Q: What does r2SCAN on HSE06 geometries give for Cr_{Zr} in monoclinic ZrO2 in P21/c, no. 14 (charge -1, spin 3/2, about C1 symmetry, nucleus: O with 1 Cr at 2.09 Å and 3 Zr at 2.15 to 2.26 Å, 2.09 Å from the atom with the most spin) (remark: in a test radical the isotropic part was over 25% off the all-electron value)?
A: The isotropic ¹⁷O hyperfine coupling a is 0.75 MHz and the axial ¹⁷O hyperfine coupling b (A∥ = a + 2b) is 0.70 MHz.

Q: What does PBEsol on HSE06 geometries give for Tc_{Si} in β-Si3N4 in P63/m, no. 176 (spin-1/2 center with charge -2 and roughly C1 symmetry)?
A: The net spin on all the N atoms is 0.25 electrons, the net spin on all the Si atoms is 0.09 electrons and the net spin on all the Tc atoms is 0.66 electrons.